- (2×2)-O_fcc/Ir(111) at θ_O = 0.25, surface Ir atom (bonded to O and 9 Ir, and to C of the adsorbate; 1.0 Å below the adsorbate-free surface's top heavy atom) beside the adsorbed product of the step Pt(MeCp)Me3 → C9H15Pt* + H* (Pt(MeCp)Me3 dissociates at a C-H bond of the ring's methyl), 0.98 nm⁻² coverage: r2SCAN ΔSCF on r2SCAN+rVV10 geometries (remark: its lab check passed, but had no case like this; the product may have lower forms) core-level Ir 4f7/2 binding energy (from the Fermi level, calibrated to one measured line) 60.87 eV, core-level Ir 4f7/2 binding-energy shift (relative to the substrate's own line) 0.06 eV, initial-state part of the Ir 4f7/2 shift (relative to the substrate's own line) -0.13 eV, final-state (screening) part of the Ir 4f7/2 shift (relative to the substrate's own line) 0.19 eV